Computed values

[v2-sregTM] Cr3B4 [Immm, orthorhombic], under uniaxial strain of -2.4% in the [001] direction, other dimensions fixed: density of states within about 0.2 eV of the Fermi level = 0.646 states/eV per atom
[optB88-vdW] PtP [R-3m, rhombohedral]: density of states within about 0.2 eV of the Fermi level = 0.517 states/eV per atom, mean Fermi velocity = 6.358 10⁵ m/s